LaNb3O9 in C2, monoclinic; r²SCAN; strongest infrared line: 57 cm-1; strongest infrared line's intensity: 3305 km/mol; total infrared intensity: 31855 km/mol; highest polar longitudinal frequency: 967 cm-1
LaSnSbO6 in P312, trigonal; r²SCAN; strongest infrared line: 489 cm-1; strongest infrared line's intensity: 1607 km/mol; total infrared intensity: 6816 km/mol; highest polar longitudinal frequency: 682 cm-1
Mg2HgZnSe4 in I-42m, tetragonal; r²SCAN+rVV10 and r²SCAN; strongest infrared line: 286 cm-1; strongest infrared line's intensity: 638 km/mol; total infrared intensity: 1868 km/mol; highest polar longitudinal frequency: 330 cm-1
KGaH2 in Cmcm, orthorhombic; r²SCAN; strongest infrared line: 1540 cm-1; strongest infrared line's intensity: 1562 km/mol; total infrared intensity: 4144 km/mol; highest polar longitudinal frequency: 1653 cm-1
LiV2O5 in Pmn21; r²SCAN+U and HSE06; strongest infrared line: 594 cm-1; strongest infrared line's intensity: 2455 km/mol; total infrared intensity: 6403 km/mol; highest polar longitudinal frequency: 1079 cm-1
YBiCu2O2S2 in P4mm; r²SCAN; strongest infrared line: 332 cm-1; strongest infrared line's intensity: 2645 km/mol; total infrared intensity: 6404 km/mol; highest polar longitudinal frequency: 556 cm-1
TaSbF10 in P-1; r²SCAN+rVV10 and r²SCAN; strongest infrared line: 655 cm-1; strongest infrared line's intensity: 461 km/mol; total infrared intensity: 2620 km/mol; highest polar longitudinal frequency: 773 cm-1
VSF3 in P21/c, monoclinic; r²SCAN+U and HSE06; strongest infrared line: 544 cm-1; strongest infrared line's intensity: 507 km/mol; total infrared intensity: 2108 km/mol; highest polar longitudinal frequency: 687 cm-1
MgV4O8 in Pm, monoclinic; r²SCAN+U and HSE06; strongest infrared line: 241 cm-1; strongest infrared line's intensity: 2811 km/mol; total infrared intensity: 16119 km/mol; highest polar longitudinal frequency: 797 cm-1
MgZn7Se8 in F-43m, cubic; r²SCAN; strongest infrared line: 198 cm-1; strongest infrared line's intensity: 1491 km/mol; total infrared intensity: 3009 km/mol; highest polar longitudinal frequency: 320 cm-1
Co3MnSe4 in P-43m; r²SCAN+U and PBEsol+U; strongest infrared line: 222 cm-1; strongest infrared line's intensity: 624 km/mol; total infrared intensity: 825 km/mol; highest polar longitudinal frequency: 270 cm-1
Ba2CaC6O6N6 in R-3, rhombohedral; r²SCAN; strongest infrared line: 1422 cm-1; strongest infrared line's intensity: 6940 km/mol; total infrared intensity: 16704 km/mol; highest polar longitudinal frequency: 1579 cm-1
KLaGeS4 in P21, monoclinic; r²SCAN+rVV10 and r²SCAN; strongest infrared line: 227 cm-1; strongest infrared line's intensity: 327 km/mol; total infrared intensity: 1948 km/mol; highest polar longitudinal frequency: 441 cm-1
BaAg2ZnF8 in P-1, triclinic; r²SCAN and HSE06; strongest infrared line: 382 cm-1; strongest infrared line's intensity: 755 km/mol; total infrared intensity: 2745 km/mol; highest polar longitudinal frequency: 516 cm-1
SrGd2O4 in Pnma, orthorhombic; GGA-PBEsol; strongest infrared line: 232 cm-1; strongest infrared line's intensity: 1809 km/mol; total infrared intensity: 5809 km/mol; highest polar longitudinal frequency: 595 cm-1
K2MnU3O11 in R-3c; r²SCAN+U and HSE06; strongest infrared line: 651 cm-1; strongest infrared line's intensity: 4310 km/mol; total infrared intensity: 18111 km/mol; highest polar longitudinal frequency: 814 cm-1
Cs2Li3I5 in C2/m, monoclinic; r²SCAN+rVV10 and r²SCAN; strongest infrared line: 281 cm-1; strongest infrared line's intensity: 321 km/mol; total infrared intensity: 1765 km/mol; highest polar longitudinal frequency: 334 cm-1
FeC6O2N6H8 in C2/m; r²SCAN+rVV10 and HSE06; strongest infrared line: 3278 cm-1; strongest infrared line's intensity: 4896 km/mol; total infrared intensity: 12135 km/mol; highest polar longitudinal frequency: 3343 cm-1
Sc4Hf3O12 in P-1, triclinic; r²SCAN; strongest infrared line: 373 cm-1; strongest infrared line's intensity: 2568 km/mol; total infrared intensity: 20550 km/mol; highest polar longitudinal frequency: 764 cm-1
BiMnS2Br in C2/m; r²SCAN and PBEsol+U; strongest infrared line: 128 cm-1; strongest infrared line's intensity: 862 km/mol; total infrared intensity: 2201 km/mol; highest polar longitudinal frequency: 311 cm-1
BiTa7O19 in P-6c2, hexagonal; r²SCAN; strongest infrared line: 267 cm-1; strongest infrared line's intensity: 6200 km/mol; total infrared intensity: 48644 km/mol; highest polar longitudinal frequency: 992 cm-1
aluminum antimonate in Cmmm, orthorhombic; r²SCAN; strongest infrared line: 487 cm-1; strongest infrared line's intensity: 1614 km/mol; total infrared intensity: 4828 km/mol; highest polar longitudinal frequency: 842 cm-1
BaPr2PdO5 in P4/mbm, tetragonal; r²SCAN; strongest infrared line: 577 cm-1; strongest infrared line's intensity: 1489 km/mol; total infrared intensity: 7243 km/mol; highest polar longitudinal frequency: 680 cm-1
HfZrON2 in I4mm, tetragonal; r²SCAN; strongest infrared line: 433 cm-1; strongest infrared line's intensity: 6822 km/mol; total infrared intensity: 9172 km/mol; highest polar longitudinal frequency: 943 cm-1